Compound, Space group, Theory, Lowest zone-center optical phonon frequency (negative if imaginary) [1/cm]
Ag₅FI₄, I4/mmm, WC, -35.66
LiSc4Ru2, R-3m, hybrid DFT (HSE06), 95.04